DFT results

G0W0@r2SCAN (with r2SCAN's spin-orbit coupling added) predicts that monoclinic Hg3In2Se6 (space group C2) has a calculated smallest direct gap from G0W0 with spin-orbit coupling of 1.11 eV and a calculated G0W0+SOC direct–fundamental gap difference of 0.00 eV.
QSGW with the vertex gives Ca2HfO4 (space group Pbam) a fundamental gap from vertex-corrected quasiparticle self-consistent GW of 7.20 eV and a smallest direct gap in vertex-corrected quasiparticle self-consistent GW of 7.20 eV.
HSE06+D3 predicts that tetragonal Ag2CdSiS4 (space group I-42m) has an E_form of -0.54 eV atom⁻¹.
DFT-r2SCAN predicts that Co2ZnSi (space group Fm-3m) has a mass per unit volume of 8.11 g/cm³, a formation energy with respect to competing phases of 31 meV/atom, a cohesion energy of 4.14 eV atom⁻¹ and a DOS at EF of 0.30 per eV per atom.